Computed values

When MnRu2O6 [P4_2/mnm, No. 136] is calculated with DFT (r2SCAN), the ρ_calc is 6.43 g/cc, the energy relative to competing phases is 8 meV/atom and the cohesive energy of the solid is 5.11 eV/atom.

We ran r2SCAN+rVV10 on GeBPO5 [P-1] and found that its ρ_calc is 3.14 g/cc, its energy relative to competing phases is 60 meV/atom and its cohesive energy of the solid is 5.71 eV/atom.

We ran r2SCAN+rVV10 on TeSe [P1, No. 1] and found that its modulus of rigidity is 14 GPa and its elastic modulus (E) is 35 GPa.

We ran r2SCAN+rVV10 on SrGe6 [R-3m] and found that its B_0 is 62 GPa.

When ZrSi2N4 [P6122] is calculated with DFT (r2SCAN), the V/N is 11 Å^3/atom.

When ZnNi3O4 [P4/mmm, No. 123] is calculated with r2SCAN+U, the calculated VBM–CBM gap is 1.7 eV.

When Zn2N [Ia-3, No. 206] is calculated with DFT (r2SCAN), the net magnetic moment μ is 0.0 Bohr magnetons per atom.

We ran DFT (r2SCAN) on Sr4CoPd3 [Amm2] and found that its B_0 is 38 GPa.